We ran PBE0-D3(BJ) on gaseous Ni(CH2CHCH2)Cp and found that its permanent electric dipole moment is 0.60 D, its HOMO level is -5.54 eV, its calculated energy gap between the HOMO and LUMO is 4.66 eV, its vibrational zero-point energy is 407.2 kJ/mol and its S° at 298 K is 379 J/(mol K).
We ran scalar-relativistic r2SCAN on a single gas-phase pair of neutral Tc and Sb atoms (lowest electronic state found, positive when Sb carries the partial positive charge) and found that its μ(R = 0.35 Å) is -1.24 D, its μ(R = 0.4 Å) is -2.76 D, its μ(R = 0.45 Å) is -2.74 D, its μ(R = 0.5 Å) is -3.85 D, its μ(R = 0.6 Å) is -0.57 D and its μ(R = 0.7 Å) is 1.91 D.
When gaseous TiCl3(OSiH3) (name: trichloro(siloxo)titanium) is calculated with ωB97M-V without VV10//ωB97X-D3(BJ), the total dipole moment is 2.49 D.
We ran PBE0-D3(BJ) on gaseous Zn(C2H5)(hfac) (hfac: hexafluoroacetylacetonate) and found that its permanent electric dipole moment is 0.50 D, its HOMO level is -7.63 eV, its calculated energy gap between the HOMO and LUMO is 4.70 eV, its vibrational zero-point energy is 346.5 kJ/mol and its S° at 298 K is 561 J/(mol K).
When gaseous BHMe2 is calculated with PBE0-D3(BJ), the total dipole moment is 0.44 D, the energy of the highest occupied molecular orbital is -8.64 eV, the calculated HOMO/LUMO gap, ΔE_H-L is 8.03 eV, the zero-point correction is 221.5 kJ/mol, the standard molar entropy S°_m(298 K) is 289 J/(mol K) and the wavenumber of the strongest IR-active mode in the harmonic approximation is 1331 1/cm.